Simulation summary

We ran r2SCAN meta-GGA on Fe₆CoGa (P4/mmm) and found that its total magnetic moment per atom is 2.2 μB/atom.